First-principles data

Task: estimate the r2SCAN+U result for NaV3O6 (Cmcm).
Answer: crystal density 3.56 g/cm3

Q: What does r²SCAN give for L21 TmPd2In?
A: The crystal density is 11.05 g/cm3, the ΔE vs. competing phases is -35 meV/atom and the density of states at the Fermi level is 0.44 per eV per atom.

Q: What does GGA-PBE give for Ca5Au3 (I4/mcm)?
A: The crystal density is 5.80 g/cm3, the ΔE vs. competing phases is -3 meV/atom, the energy of cohesion is 3.03 eV per atom and the density of states at the Fermi level is 0.59 per eV per atom.

Task: estimate the r²SCAN result for Na6ZnS4 (P63mc).
Answer: crystal density 2.34 g/cm3 and energy of cohesion 3.04 eV per atom

Task: estimate the r2SCAN+rVV10 result for Ba2InS3Cl (Amm2).
Answer: crystal density 4.19 g/cm3 and energy of cohesion 4.51 eV per atom

Task: estimate the r2SCAN+U result for BaMnIrO6 (P312).
Answer: crystal density 6.13 g/cm3 and ΔE vs. competing phases -24 meV/atom

Q: What does r2SCAN+rVV10 give for half-Heusler HfPtPb?
A: The crystal density is 14.65 g/cm3, the ΔE vs. competing phases is 28 meV/atom and the energy of cohesion is 6.08 eV per atom.

Q: What does GGA-PBE give for ScRu2Al (Fm-3m)?
A: The crystal density is 7.57 g/cm3, the ΔE vs. competing phases is 31 meV/atom, the energy of cohesion is 5.81 eV per atom and the density of states at the Fermi level is 1.11 per eV per atom.

Task: estimate the r²SCAN result for Li3VO4 (P63mc).
Answer: crystal density 2.70 g/cm3, ΔE vs. competing phases -149 meV/atom and energy of cohesion 5.15 eV per atom

Task: estimate the r²SCAN result for MnPt15Al4 (Cmmm).
Answer: crystal density 16.72 g/cm3, ΔE vs. competing phases 117 meV/atom, energy of cohesion 5.71 eV per atom and density of states at the Fermi level 0.61 per eV per atom

Q: What does r2SCAN+U give for TiMoF6 (P21/c)?
A: The crystal density is 3.90 g/cm3 and the ΔE vs. competing phases is 1 meV/atom.

Task: estimate the r2SCAN+rVV10 result for Ac3SbTe3 (R3c).
Answer: crystal density 7.94 g/cm3, ΔE vs. competing phases -30 meV/atom and energy of cohesion 4.95 eV per atom

Task: estimate the r²SCAN result for AgSnF6 (P21/c).
Answer: crystal density 5.01 g/cm3, ΔE vs. competing phases 67 meV/atom and energy of cohesion 3.53 eV per atom

Q: What does r²SCAN give for Mg2Zr6Pt (I4/mmm)?
A: The crystal density is 6.61 g/cm3, the ΔE vs. competing phases is 60 meV/atom, the energy of cohesion is 5.04 eV per atom and the density of states at the Fermi level is 0.86 per eV per atom.

Q: What does r2SCAN+D4 give for (CNCl)(CO2)2 (P3m1)?
A: The crystal density is 1.67 g/cm3 and the ΔE vs. competing phases is 170 meV/atom.

Q: What does r²SCAN give for Lu4BC5 (P4/mmm)?
A: The crystal density is 9.82 g/cm3, the ΔE vs. competing phases is 72 meV/atom, the energy of cohesion is 6.66 eV per atom and the density of states at the Fermi level is 0.23 per eV per atom.

Task: estimate the GGA-PBE result for Ti3Ta5Ru8 (Pm-3m).
Answer: crystal density 12.45 g/cm3, ΔE vs. competing phases 9 meV/atom, energy of cohesion 7.38 eV per atom and density of states at the Fermi level 1.17 per eV per atom

Task: estimate the r²SCAN result for Y2BiO3Br3 (C2/m).
Answer: crystal density 5.81 g/cm3 and energy of cohesion 5.13 eV per atom

Task: estimate the r2SCAN+rVV10 result for Fe2VS4 (Cc).
Answer: crystal density 4.16 g/cm3, ΔE vs. competing phases 43 meV/atom and energy of cohesion 4.64 eV per atom

Task: estimate the GGA-PBE result for YW3B2 (P6/mmm).
Answer: crystal density 12.33 g/cm3, ΔE vs. competing phases 274 meV/atom, energy of cohesion 7.02 eV per atom and density of states at the Fermi level 0.76 per eV per atom

Task: estimate the r²SCAN result for LiScGe2O6 (Pmc21).
Answer: crystal density 5.25 g/cm3 and energy of cohesion 5.42 eV per atom

Task: estimate the r2SCAN+U result for CrTcSbO6 (P-421m).
Answer: crystal density 6.20 g/cm3 and ΔE vs. competing phases 14 meV/atom

Q: What does r²SCAN give for CsAg2F7 (Cmce)?
A: The crystal density is 4.89 g/cm3, the ΔE vs. competing phases is 93 meV/atom and the energy of cohesion is 2.79 eV per atom.

Q: What does GGA-PBE give for WMnFe2 (F-43m)?
A: The crystal density is 11.67 g/cm3, the ΔE vs. competing phases is 86 meV/atom, the energy of cohesion is 5.49 eV per atom and the density of states at the Fermi level is 0.53 per eV per atom.